With r²SCAN+rVV10, we obtain for Ba2La2Bi2P (I4/mmm) a bulk modulus B of 39 GPa. Calculations on WCuAl2 (Cmmm) with r²SCAN yield a bulk modulus B of 169 GPa. With r²SCAN, we obtain for MgV2Rh3 (P4/mmm) a bulk modulus B of 176 GPa. With r²SCAN, we obtain for BaCuZn2F8 (P-1) a bulk modulus B of 43 GPa.